First-principles data

4H-carborundum, Ta on the Si site, 4H polytype, charge 0, spin 1/2, on the quasi-cubic site of Si, about C1 symmetry, nucleus: Si with 4 C at 1.85 to 1.89 Å, 3.18 Å from the atom with the most spin, mean of 2 alike
functional: HSE06
remark: not fully relaxed; the isotropic part lacks core polarization
A_iso(²⁹Si): -29.8 MHz
axial spin-dipolar term b of the ²⁹Si A-tensor (A∥ = a_iso + 2b): -1.55 MHz

diamond cubic elemental silicon, Se at a substitutional site adjacent to Au at a substitutional site, charge 0, spin 1/2, about Cs symmetry, nucleus: Si with 4 Si at 2.35 to 2.36 Å, 5.82 Å from the atom with the most spin, mean of 2 alike
functional: HSE06
remark: sensitive to the k-mesh; the isotropic part lacks core polarization
A_iso(²⁹Si): -10.8 MHz
axial spin-dipolar term b of the ²⁹Si A-tensor (A∥ = a_iso + 2b): -1.94 MHz